Calculated properties

CrAsO4 (space group Cmmm) by r2SCAN+U+rVV10 → net spin moment 0.00 μB/atom
cubic YPd2Sn intermetallic (space group Fm-3m) by r2SCAN meta-GGA → calculated E_g 0.00 eV [measured: band gap = 0 eV (D0_3 (BiF3 type), a metal, no gap)]